Computed values

Task: estimate the DFT (r2SCAN) result for crystalline MoAlN2 on amorphous HfO2 with 4.5 O/nm² between them (remark: a learned potential made the glass).
Answer: work function of the parted electrode 5.788 eV

Task: estimate the a dielectric-dependent hybrid + spin-orbit coupling result for β-Al1.5In0.25Ga0.25O3/β-(Al0.625Ga0.375)2O3 on β-(Al0.625Ga0.375)2O3(−201) (remark: this method failed a lab check: barrier for holes).
Answer: hole barrier from the first layer into the second 0.199 eV

Q: What does r2SCAN+rVV10 give for AgInTe2(110) covered by LiC(101)?
A: The work of separation is 0.34 J/m², the shortest distance across is 2.19 Å and the interface dipole is -1.84 eV.

Q: What does r2SCAN+rVV10 give for P4/mmm MnPt(001) on Pm-3m CuAu3(100)?
A: The work of separation is 3.96 J/m², the shortest distance across is 2.69 Å and the contact potential is -0.50 eV.

Task: estimate the r2SCAN with HSE06 band edges result for CuGa2 on Si(111) (remark: this method failed its lab check).
Answer: electron barrier 0.70 eV and hole barrier 0.42 eV

Task: estimate the r2SCAN+rVV10 result for CdGeAs2(101) covered by AgAlSe2(101), coincidence cell 2.
Answer: work of separation 0.69 J/m², shortest distance across 2.41 Å and interface dipole 0.04 eV

Task: estimate the r2SCAN+rVV10 result for Pm-3n V3Si(100) on R-3m MgCN2(01-12).
Answer: shortest distance across 2.01 Å and interface dipole 0.91 eV

Task: estimate the r2SCAN+rVV10 result for BAs(110) covered by Pd3Sn(110) (remark: this method failed a lab check: work of separation).
Answer: work of separation 2.31 J/m²